Computed values

With r2SCAN, we obtain for ordered Zr0.75Ti0.25O2 (I-42m, no. 121) an elongation of the Wulff shape of 1, a degree of flatness of the equilibrium particle shape of 1.14, a relative area of the most exposed facet family in the Wulff construction of 48 %, an average surface energy of the equilibrium crystal shape of 1.39 J/m^2, a formation energy ΔEf for a 5 nm crystallite of -3.494 eV/atom and a sphericity of the equilibrium crystal shape of 0.94.
Calculations on Ac3MgIr (Pnma, no. 62) with r²SCAN+rVV10 yield an elongation of the Wulff shape of 1.01, a degree of flatness of the equilibrium particle shape of 1.01, a relative area of the most exposed facet family in the Wulff construction of 23 %, an average surface energy of the equilibrium crystal shape of 0.82 J/m^2, a formation energy ΔEf for a 5 nm crystallite of -0.071 eV/atom and a sphericity of the equilibrium crystal shape of 0.95.
Calculations on Ti2CN (Fd-3m, no. 227) with r2SCAN yield an elongation of the Wulff shape of 1, a degree of flatness of the equilibrium particle shape of 1, a relative area of the most exposed facet family in the Wulff construction of 100 %, an average surface energy of the equilibrium crystal shape of 1.60 J/m^2 and a formation energy ΔEf for a 5 nm crystallite of -1.353 eV/atom.
With r²SCAN+rVV10, we obtain for Ta7Se2S (P4/nmm, no. 129) an elongation of the Wulff shape of 1, a degree of flatness of the equilibrium particle shape of 6.37, a relative area of the most exposed facet family in the Wulff construction of 77 %, an average surface energy of the equilibrium crystal shape of 0.67 J/m^2, a formation energy ΔEf for a 5 nm crystallite of -0.365 eV/atom and a sphericity of the equilibrium crystal shape of 0.55.
With r²SCAN+rVV10, we obtain for Y8Ge5Sb (I-4, no. 82) an elongation of the Wulff shape of 1.03, a degree of flatness of the equilibrium particle shape of 1, a relative area of the most exposed facet family in the Wulff construction of 18 %, an average surface energy of the equilibrium crystal shape of 1.35 J/m^2, a formation energy ΔEf for a 5 nm crystallite of -0.794 eV/atom and a sphericity of the equilibrium crystal shape of 0.98.
With r2SCAN, we obtain for Sc6Ta3C8Br (P-3m1) an elongation of the Wulff shape of 1.
Calculations on Sn3VMo3SbO16 (Cmm2) with r2SCAN (remark: with most of the surface rearranged) yield an elongation of the Wulff shape of 1.01, a degree of flatness of the equilibrium particle shape of 1.16, a relative area of the most exposed facet family in the Wulff construction of 48 %, an average surface energy of the equilibrium crystal shape of 0.99 J/m^2, a formation energy ΔEf for a 5 nm crystallite of -1.867 eV/atom and a sphericity of the equilibrium crystal shape of 0.93.
With r2SCAN, we obtain for MgNi2O3(O2) (Cmcm, no. 63) an elongation of the Wulff shape of 1.35, a degree of flatness of the equilibrium particle shape of 1.47, a relative area of the most exposed facet family in the Wulff construction of 37 %, an average surface energy of the equilibrium crystal shape of 0.57 J/m^2 and a formation energy ΔEf for a 5 nm crystallite of -1.145 eV/atom.
Calculations on Sr5Pt2CuAgSb4Cl2 (P2/m, no. 10) with r²SCAN+rVV10 yield an elongation of the Wulff shape of 1, a degree of flatness of the equilibrium particle shape of 4.3, a relative area of the most exposed facet family in the Wulff construction of 71 %, an average surface energy of the equilibrium crystal shape of 0.39 J/m^2, a formation energy ΔEf for a 5 nm crystallite of -1.203 eV/atom and a sphericity of the equilibrium crystal shape of 0.64.
Calculations on CaCuBi (P63/mmc) with r²SCAN+rVV10 yield an elongation of the Wulff shape of 1, a degree of flatness of the equilibrium particle shape of 1.11, an average surface energy of the equilibrium crystal shape of 0.84 J/m^2, a formation energy ΔEf for a 5 nm crystallite of -0.412 eV/atom and a sphericity of the equilibrium crystal shape of 0.95.
Calculations on AgNb3VS8 (R3m, no. 160) with r²SCAN+rVV10 yield an elongation of the Wulff shape of 1, a degree of flatness of the equilibrium particle shape of 5.33, a relative area of the most exposed facet family in the Wulff construction of 72 %, an average surface energy of the equilibrium crystal shape of 0.43 J/m^2 and a formation energy ΔEf for a 5 nm crystallite of -0.986 eV/atom.
Calculations on Sc4SeS2 (R-3m, no. 166) with r2SCAN yield an elongation of the Wulff shape of 1.13, a degree of flatness of the equilibrium particle shape of 1, a relative area of the most exposed facet family in the Wulff construction of 97 %, an average surface energy of the equilibrium crystal shape of 0.72 J/m^2, a formation energy ΔEf for a 5 nm crystallite of -1.594 eV/atom and a sphericity of the equilibrium crystal shape of 0.81.
Calculations on VS (P63/mmc) with r2SCAN yield an elongation of the Wulff shape of 1, a degree of flatness of the equilibrium particle shape of 1.05, a relative area of the most exposed facet family in the Wulff construction of 63 %, an average surface energy of the equilibrium crystal shape of 1.26 J/m^2, a formation energy ΔEf for a 5 nm crystallite of -1.163 eV/atom and a sphericity of the equilibrium crystal shape of 0.94.
Calculations on Na3Ga3SiSe8 (P-1) with r²SCAN+rVV10 yield an elongation of the Wulff shape of 1.06, a degree of flatness of the equilibrium particle shape of 2.14, a relative area of the most exposed facet family in the Wulff construction of 49 %, an average surface energy of the equilibrium crystal shape of 0.30 J/m^2, a formation energy ΔEf for a 5 nm crystallite of -0.837 eV/atom and a sphericity of the equilibrium crystal shape of 0.81.
With r2SCAN, we obtain for CaGe2O5 (Pbam) an elongation of the Wulff shape of 1.02, a degree of flatness of the equilibrium particle shape of 1.23, a relative area of the most exposed facet family in the Wulff construction of 26 %, an average surface energy of the equilibrium crystal shape of 1.22 J/m^2, a formation energy ΔEf for a 5 nm crystallite of -2.181 eV/atom and a sphericity of the equilibrium crystal shape of 0.96.
Calculations on Er3SiSe2 (Immm, no. 71) with r2SCAN yield an elongation of the Wulff shape of 1.02, a degree of flatness of the equilibrium particle shape of 1.08, a relative area of the most exposed facet family in the Wulff construction of 49 %, an average surface energy of the equilibrium crystal shape of 0.75 J/m^2, a formation energy ΔEf for a 5 nm crystallite of -1.562 eV/atom and a sphericity of the equilibrium crystal shape of 0.83.
Calculations on KSr2YPtZn3 (Cm, no. 8) with r²SCAN+rVV10 yield an elongation of the Wulff shape of 1.01, a degree of flatness of the equilibrium particle shape of 2.98, a relative area of the most exposed facet family in the Wulff construction of 56 %, an average surface energy of the equilibrium crystal shape of 0.46 J/m^2, a formation energy ΔEf for a 5 nm crystallite of -0.307 eV/atom and a sphericity of the equilibrium crystal shape of 0.77.
With r2SCAN, we obtain for K2Ca9Ni6Ru18P24 (P4mm, no. 99) an elongation of the Wulff shape of 1, a degree of flatness of the equilibrium particle shape of 4.97, a relative area of the most exposed facet family in the Wulff construction of 71 %, an average surface energy of the equilibrium crystal shape of 0.68 J/m^2, a formation energy ΔEf for a 5 nm crystallite of -0.779 eV/atom and a sphericity of the equilibrium crystal shape of 0.62.
With r2SCAN, we obtain for Bi3AsO6 (C2/m, no. 12) an elongation of the Wulff shape of 1.17, a degree of flatness of the equilibrium particle shape of 1.26, a relative area of the most exposed facet family in the Wulff construction of 70 %, an average surface energy of the equilibrium crystal shape of 0.15 J/m^2, a formation energy ΔEf for a 5 nm crystallite of -1.223 eV/atom and a sphericity of the equilibrium crystal shape of 0.79.
Calculations on Cs2Nb3F9 (C2/m) with r²SCAN+rVV10 yield an elongation of the Wulff shape of 1.49, a degree of flatness of the equilibrium particle shape of 1.25, a relative area of the most exposed facet family in the Wulff construction of 38 %, an average surface energy of the equilibrium crystal shape of 0.22 J/m^2, a formation energy ΔEf for a 5 nm crystallite of -3.018 eV/atom and a sphericity of the equilibrium crystal shape of 0.84.
Calculations on CuHg2InSe4 (Cm, no. 8) with r²SCAN+rVV10 yield an elongation of the Wulff shape of 1.34, a degree of flatness of the equilibrium particle shape of 1.12, a relative area of the most exposed facet family in the Wulff construction of 26 %, an average surface energy of the equilibrium crystal shape of 0.38 J/m^2, a formation energy ΔEf for a 5 nm crystallite of -0.281 eV/atom and a sphericity of the equilibrium crystal shape of 0.91.
With r²SCAN+rVV10, we obtain for NaCaSn3GeAs4 (Pm, no. 6) an elongation of the Wulff shape of 1.02, a degree of flatness of the equilibrium particle shape of 1.26, a relative area of the most exposed facet family in the Wulff construction of 43 %, an average surface energy of the equilibrium crystal shape of 0.58 J/m^2, a formation energy ΔEf for a 5 nm crystallite of -0.329 eV/atom and a sphericity of the equilibrium crystal shape of 0.87.
With r2SCAN, we obtain for Sc2ZrN2 (Immm, no. 71) an elongation of the Wulff shape of 1.07, a degree of flatness of the equilibrium particle shape of 1.04, a relative area of the most exposed facet family in the Wulff construction of 62 %, an average surface energy of the equilibrium crystal shape of 1.51 J/m^2, a formation energy ΔEf for a 5 nm crystallite of -1.492 eV/atom and a sphericity of the equilibrium crystal shape of 0.84.
Calculations on ZrTa2SnC2 (R-3m, no. 166) with r2SCAN yield an elongation of the Wulff shape of 1, a degree of flatness of the equilibrium particle shape of 4.31, a relative area of the most exposed facet family in the Wulff construction of 70 %, an average surface energy of the equilibrium crystal shape of 0.88 J/m^2, a formation energy ΔEf for a 5 nm crystallite of -0.496 eV/atom and a sphericity of the equilibrium crystal shape of 0.63.